Computed values

When WB2 (space group R-3m) is calculated with r2SCAN, the states at the Fermi level is 0.30 per eV per atom.